Calculated properties

formula & symmetry & case & method & remark & result \\
\hline
pair of neutral H and Ti atoms in vacuum & - & for the lowest state found, signed by the polarity of the titanium end & scalar-relativistic r2SCAN & - & dipole moment at R = 1.2 Å 1.39 D; dipole moment at R = 1.3 Å 1.55 D; dipole moment at R = 1.4 Å 1.74 D \\
amorphous multicomponent oxide with In, Ga and Zn cations in a mole ratio of 1:3:2 & - & Ga atom (with a share of the trapped electrons; neighbours O at 1.89, 1.90 and 1.96 Å; nearest metal Ga at 2.49 Å; 2.37 Å from the defect) at interstitial H (charge -1; as a hydroxyl; nearest metals Zn at 2.3 Å, Ga at 2.4 Å, Ga at 2.4 Å, In at 2.8 Å and In at 3.2 Å) & r²SCAN & not checked against measurements; a learned potential made the glass; metals trap two of the electrons, and in HSE06 such forms are almost never as stable as charge +1; includes a lasting rearrangement of the glass; without the cell's charged background, about 0.2 eV higher per unit of positive charge; with the core hole its sign may differ & initial-state chemical shift of the Ga 1s binding energy from its mean in the defect-free film 0.51 eV; defect-induced initial-state shift in the Ga 1s binding energy of the same atom 0.45 eV \\
HfO₂ in the centrosymmetric orthorhombic Pbcn structure with gadolinium and cerium substituting for 6.25% and 3.12% of the cations, respectively, and charge-balancing vacancies at 1.56% of the oxygen positions & - & fully relaxed Hf₂₉Gd₂CeO₆₃ supercell, one special quasi-random structure & r2SCAN+rVV10 & - & effective CN of O 2.8; average length of bonds to O 2.087 Å \\
N(CH₃)₃ on Pt(111) & - & - & optB88-vdW//rev-vdW-DF2 & the same calculation in rev-vdW-DF2 missed its lab check on binding energies & adsorption Gibbs free energy ΔG_ads(T, p) at T = 200 °C and p = 10 Pa, harmonic approximation -0.16 eV; adsorption Gibbs free energy ΔG_ads(T, p) at T = 300 °C and p = 10 Pa, harmonic approximation 0.09 eV; adsorption Gibbs free energy ΔG_ads(T, p) at T = 400 °C and p = 10 Pa, harmonic approximation 0.35 eV \\
Ta₃Be₂ & P4/mbm & (101) surface orientation, in-plane transport direction orthogonal to [010], no grain boundaries, purely diffuse surface scattering & r2SCAN + a Boltzmann size-effect model & not checked against measurements; its bulk resistivity comes from a calculation that missed its lab check; the phonons aren't converged & resistivity at 295 K for a film thickness of 5 nm 47.0 μΩ·cm; resistivity at 295 K for a film thickness of 10 nm 40.6 μΩ·cm; resistivity at 295 K for a film thickness of 20 nm 37.5 μΩ·cm \\
gas-phase ion-pair formation e⁻ + C5Me5H → C5Me5⁺ + H⁻ + e⁻ & - & parent molecule: pentamethylcyclopentadiene & PBE0-D3(BJ)//ωB97X-D3(BJ) & not checked against measurements & thermodynamic threshold energy at 0 K 9.24 eV \\
4H-SiC & P6₃mc & B-N pair (B_C–N_C), 4H polytype, charge +1, spin 1/2, on the hexagonal site of C and the quasi-cubic site of C, about C1 symmetry, nucleus: C with 4 Si at 1.88 to 1.93 Å, 3.06 Å from the atom with the most spin & r2SCAN on HSE06 geometries & in a test radical the isotropic part was over 25% off the all-electron value & A_iso(¹³C) 22.1 MHz; b(¹³C) (where A∥ = a + 2b) 10.3 MHz \\
Rh & Fm-3m & Mg solute substituting for Rh at the 60° dislocation with Burgers vector 1/2⟨110⟩, b = 1/2⟨110⟩, ξ ∥ ⟨110⟩, (111) glide plane, defect repeated periodically every 8.0 Å along the line & GGA-PBEsol & - & shortest interatomic distance to Mg at the core 2.61 Å; Löwdin Q(Mg), core site 1.15 e; distance r from the core center, most stable site 3.0 Å; excess Voronoi volume of its most stable site in the clean dislocation core 7.3 % \\
SiH₂I₂* → SiHI₂* + H* on Mo(110) & - & - & r2SCAN+rVV10//rev-vdW-DF2 & the same calculation in rev-vdW-DF2 missed its lab check; it probably has a faster way to split; only an estimate, as no saddle converged; a reactant or product has no intact minimum & transition-state level on the energy profile, with the gas-phase reactant as zero -0.90 eV \\
pair of neutral Kr and Zr atoms in vacuum & - & classical trajectories on the repulsive branch of the lowest potential curve found, Kr impinging on stationary Zr, laboratory impact energy & scalar-relativistic r2SCAN & not checked against measurements & nuclear stopping cross section per target atom at a projectile energy of 192 eV 485 eV Å²; nuclear stopping cross section per target atom at a projectile energy of 576 eV 878 eV Å²; nuclear stopping cross section per target atom at a projectile energy of 1919 eV 1510 eV Å²; nuclear stopping cross section per target atom at a projectile energy of 5756 eV 2380 eV Å² \\
gas-phase bond fission of GeI₄ yielding GeI₃ + I & - & - & B2GP-PLYP-D3(BJ)//ωB97X-D3(BJ) & not checked against measurements & bond dissociation energy (BDE) at 0 K 2.33 eV \\
an adlayer of CH3 on Si-terminated Mo5Si3(110) & - & 1.01 nm² cell & rev-vdW-DF2 & not checked against measurements; a forced packing, past saturation & mean energy of adsorption per adsorbed species at 11.9 nm⁻² (more negative = stronger binding, zero = unbound) -1.60 eV \\
gaseous AsCl2Br⁻ & - & doublet, anion of: bromodichloroarsine & ωB97X-D3(BJ) & - & ZPE correction 0.065 eV \\
monoclinic P21/c ZrO₂ co-doped with Y (9.38%) and V (9.38%) on the cation sublattice & - & fully relaxed Zr₂₆Y₃V₃O₆₄ supercell, one special quasi-random structure & r2SCAN+rVV10 & - & mean qB(Y) 2.23 e; mean qB(Zr) 2.68 e; mean qB(V) 2.36 e; mean qB(O) -1.30 e \\
Ga₂O₃ & C2/m & β-Ga₂O₃ prototype, setting b < c < a, β = 104°, tensile axis ∥ [10-1], other σij = 0 & r²SCAN & - & frequency of the softest non-translational phonon mode in a small supercell under 7.5% tensile strain (negative values denote imaginary modes) 3.20 THz; frequency of the softest non-translational phonon mode in a small supercell under 8.8% tensile strain (negative values denote imaginary modes) 3.07 THz \\
the gas-phase ligand exchange Cu(acac)2 + SiH2Cl2 → Cu(acac)Cl + SiH2ClOC(CH3)(CHC(CH3)(O)) & - & acac: acetylacetonate & r2SCAN-D4//ωB97X-D3(BJ) & not checked against measurements & 298 K activation enthalpy for the doublet channel measured from the separated-reactant asymptote 55.1 kJ mol⁻¹ \\